First-principles data

| Crystal | Space group | Case | Method | Remark | Result |
|---|---|---|---|---|---|
| cubic MgZrRhIn | F-43m, No. 216 | (1 1 0) face, 4.6 Å film | DFT (PBEsol) | - | work function 3.8 eV |
| Rb2Ag4S3 | C2/m | Pb substituting for Ag (8-fold site), 12.5% Pb | TASK | - | computed widest gap near the Fermi level 0.613 eV; computed gap between filled and empty levels 0.000 eV |
| tetragonal SrIrBN | P4/nmm, No. 129 | (1 0 0) face, 13.1 Å film | HSE12 | - | density of states within about 0.2 eV of the Fermi level 0.192 states/eV per atom |
| orthorhombic WTe2 | Pmn21, No. 31 | - | vdW-DF2 | - | density of states within about 0.4 eV of the Fermi level 0.271 states/eV per atom |
| tetragonal FeBi2O6 | P42/mnm, No. 136 | As at the Bi position (AsBi), 1 in 8 | AM05 | doubtful: it includes the strain energy of another functional's geometry | substitution energy -0.5 eV |
| YPdAl | Pnma | (001) surface, 11.5 Å film | HSE06 hybrid DFT | doubtful: it includes the strain energy of another functional's geometry | surface energy 1.5 J/m2 |
| monoclinic RuNi4Al5 | C2/m, No. 12 | (1 1 0) face, 7.7 Å film | HSE06 hybrid DFT | - | computed band gap 0.0 eV |
| monoclinic Ca2ZnNAs | P21/m, No. 11 | (0 1 0) face, 3.8 Å film | WC | - | electron affinity 1.3 eV |